CuAlSe2 [Pm], at 0.5 GPa | LDA | softest optical mode frequency at q = 0 (negative if unstable) 58.53 cm^-1